First-principles data

an interstitial H defect in the near-interface region of an amorphous HfO₂/monolayer WS₂ stack (5.6 Å into the amorphous HfO2 from interface 2, bonded to 1 O at charge +1, bonded to 3 Hf at charge -1) was studied in TASK (remark: one site in one model; shallow levels aren't counted; its depth differs with its charge), where its stable charge across the gap of monolayer WS2 equals 1 e.